When cleavage along a (111) plane doped with Mo at Cu sites in Cu (Fm-3m) (4.52 Mo atoms/nm² (1 per 4 primitive surface cells), charge-neutral supercell, cleaved between atomic layers 2.06 Å apart) is calculated with PBEsol on rescaled r2SCAN geometries (remark: the same calculation in r2SCAN missed its lab check; may be of another magnetic state), the change in the relaxed work of separation per Mo atom (its segregation energy from the crystal to the new surface, negative if it embrittles) is 0.26 eV and the relative change in the relaxed work of separation (from the pure crystal's) is 5.7 %.